Computed values

monoclinic SeTe (No. 5) by DFT-PBEsol => mean nearest-neighbour (NN) distance of tellurium for a coordination number of 2 2.671 Å, mean nearest-neighbour (NN) distance of selenium for a coordination number of 2 2.671 Å
tetragonal Al2GaN4Y (No. 111) by DFT-PBEsol => long-wavelength refractive index n_∞ averaged over polarisation directions 2.458, linear birefringence (e-ray index minus o-ray index) 0.034